In2HfTaSi2 (P-3m1) / DFT (PBE) / density of states N(E) averaged over approximately E$_F$ ± 0.2 eV: 0.482 states/eV per atom
rutile-type palladium(II) fluoride (No. 136) / WC / density of states N(E) averaged over approximately E$_F$ ± 0.2 eV: 0.769 states/eV per atom